Simulation summary

With r²SCAN, we obtain for a Ga atom (bonded to 4 O; to 6 O without the defect; 2.04 Å from the defect) at an O vacancy (charge +2; the missing O was bonded to 2 In and 1 Ga; nearest metals Ga at 2.0 Å, In at 2.5 Å, In at 3.0 Å, In at 3.2 Å and Ga at 3.4 Å) in amorphous In-Ga oxide (In:Ga = 3:1) (remark: such values missed their lab check; a learned potential made the glass; includes a lasting rearrangement of the glass; the sign means little, as η is near 1) a nuclear quadrupole coupling constant C_Q of ⁷¹Ga of -18.6 MHz and an asymmetry parameter η of the electric field gradient tensor of 0.90.
Calculations on a Ga atom (bonded to 4 O at 1.77 to 1.87 Å) in amorphous InGaO_x (In/Ga = 1/5) (melt-quench model no. 6, without defects) with r²SCAN (remark: such values missed their lab check; a learned potential made the glass) yield a nuclear quadrupole coupling constant C_Q of ⁷¹Ga of -15.0 MHz and an asymmetry parameter η of the electric field gradient tensor of 0.57.
With r²SCAN, we obtain for a Ga atom (bonded to 5 O at 1.84 to 2.00 Å) in amorphous InGaO_x (In/Ga = 2/1) (melt-quench model no. 7, without defects) (remark: such values missed their lab check; a learned potential made the glass) a nuclear quadrupole coupling constant C_Q of ⁷¹Ga of 8.9 MHz and an asymmetry parameter η of the electric field gradient tensor of 0.40.
With LAK on r2SCAN geometries, we obtain for a Ga atom (with a share of the trapped electrons; neighbours O at 1.88, 1.95 and 1.97 Å; nearest metal Ga at 2.41 Å; 2.88 Å from the defect) at interstitial H (charge -1; as a hydroxyl; nearest metals Ga at 2.5 Å, Zn at 2.5 Å, Ga at 2.6 Å, Ga at 2.7 Å and Ga at 2.9 Å) in amorphous GaZnO_x (Ga/Zn = 5/1) (remark: such values missed their lab check; a learned potential made the glass; metals trap two of the electrons) a nuclear quadrupole coupling constant C_Q of ⁷¹Ga of -27.5 MHz and an asymmetry parameter η of the electric field gradient tensor of 0.49.
With LAK on r2SCAN geometries, we obtain for a Ga atom (bonded to 4 O; 3.29 Å from the defect) at an O vacancy with one H 2.2 Å away (charge -1; as H on metal; the missing O was bonded to 1 Ga and 3 Zn; the metals nearest to the vacant site are Ga at 1.5 Å, Zn at 1.7 Å, Zn at 1.8 Å, Zn at 2.0 Å and Ga at 3.3 Å) in amorphous Ga-Zn oxide (Ga:Zn = 1:1) (remark: such values missed their lab check; a learned potential made the glass; metals trap two of the electrons) a nuclear quadrupole coupling constant C_Q of ⁷¹Ga of -25.0 MHz.
Calculations on a Ga atom (bonded to 4 O; to 5 O without the defect; 2.07 Å from the defect) at an O vacancy (charge +2; the missing O was bonded to 1 In and 2 Ga; nearest metals Ga at 1.9 Å, Ga at 2.1 Å, In at 2.1 Å, In at 3.3 Å and Ga at 3.5 Å) in amorphous indium gallium zinc oxide with an atomic ratio of In:Ga:Zn = 3:2:1 with LAK on r2SCAN geometries (remark: such values missed their lab check; a learned potential made the glass; includes a lasting rearrangement of the glass) yield a nuclear quadrupole coupling constant C_Q of ⁷¹Ga of -17.5 MHz.
Calculations on a Ga atom (neighbours O at 1.81, 1.82 and 1.86 Å; H at 1.67 Å; nearest metal Zn at 2.85 Å; 1.67 Å from the defect) at an O vacancy holding one H (charge +1; as H on metal; the missing O was bonded to 2 Ga and 1 Zn; nearest metals Ga at 1.8 Å, Ga at 1.9 Å, Zn at 2.2 Å, Ga at 2.9 Å and Zn at 3.4 Å) in amorphous indium gallium zinc oxide with an atomic ratio of In:Ga:Zn = 1:3:2 with r²SCAN (remark: such values missed their lab check; a learned potential made the glass; the sign means little, as η is near 1) yield a nuclear quadrupole coupling constant C_Q of ⁷¹Ga of 12.5 MHz and an asymmetry parameter η of the electric field gradient tensor of 0.96.
Calculations on a Ga atom (neighbours O at 1.87, 1.92, 2.13 and 2.18 Å; H at 1.55 Å; nearest metal Ga at 2.87 Å; 1.55 Å from the defect) at an O vacancy holding one H (charge +1; as H on metal; the missing O was bonded to 2 In and 1 Ga; nearest metals Ga at 1.9 Å, In at 2.7 Å, Ga at 3.0 Å, Ga at 3.2 Å and In at 3.2 Å) in amorphous InGaO_x (In/Ga = 1/2) with LAK on r2SCAN geometries (remark: such values missed their lab check; a learned potential made the glass) yield a nuclear quadrupole coupling constant C_Q of ⁷¹Ga of -39.7 MHz and an asymmetry parameter η of the electric field gradient tensor of 0.48.
Calculations on a Ga atom (bonded to 4 O; 3.51 Å from the defect) at an O vacancy holding one H (charge -1; as H on metal; the missing O was bonded to 2 In and 2 Ga; nearest metals Ga at 1.8 Å, In at 2.4 Å, Ga at 2.5 Å, In at 3.1 Å and In at 3.3 Å) in amorphous In-Ga-Zn oxide (In:Ga:Zn = 2:3:1) with HSE06 on r2SCAN geometries (remark: such values missed their lab check; a learned potential made the glass; it may ionize in a larger cell; metals trap two of the electrons, and in HSE06 such forms are almost never as stable as charge +1) yield a nuclear quadrupole coupling constant C_Q of ⁷¹Ga of -23.3 MHz.
With HSE06 on r2SCAN geometries, we obtain for a Ga atom (neighbours O at 1.80, 1.84, 1.87 and 1.88 Å; nearest metal Ga at 2.93 Å; 2.28 Å from the defect) at interstitial H (charge +1; as a hydroxyl; nearest metals Ga at 2.3 Å, Ga at 2.4 Å, Ga at 2.6 Å, Ga at 3.3 Å and Ga at 3.3 Å) in amorphous Ga-Zn oxide (Ga:Zn = 2:1) (remark: such values missed their lab check; a learned potential made the glass) a nuclear quadrupole coupling constant C_Q of ⁷¹Ga of -17.7 MHz and an asymmetry parameter η of the electric field gradient tensor of 0.81.
Calculations on a Ga atom (bonded to 4 O; to 5 O without the defect; 2.38 Å from the defect) at an O vacancy holding two H (charge 0; as two H on metals; the missing O was bonded to 3 In and 1 Ga; nearest metals In at 1.9 Å, In at 2.1 Å, Ga at 2.4 Å, In at 2.5 Å and In at 3.9 Å) in amorphous InGaO_x (In/Ga = 1/1) with HSE06 on r2SCAN geometries (remark: such values missed their lab check; a learned potential made the glass) yield a nuclear quadrupole coupling constant C_Q of ⁷¹Ga of 27.5 MHz.
With LAK on r2SCAN geometries, we obtain for a Ga atom (with a share of the trapped electrons; neighbours O at 1.90, 1.93 and 1.96 Å; nearest metal Ga at 2.43 Å; 1.86 Å from the defect) at an O vacancy holding one H (charge -1; as H on metal; the missing O was bonded to 3 Ga; nearest metals Ga at 1.9 Å, Ga at 1.9 Å, Ga at 2.0 Å, Ga at 2.6 Å and Ga at 3.2 Å) in amorphous form of Ga2O3 (remark: such values missed their lab check; a learned potential made the glass; metals trap two of the electrons) a nuclear quadrupole coupling constant C_Q of ⁷¹Ga of -34.3 MHz and an asymmetry parameter η of the electric field gradient tensor of 0.35.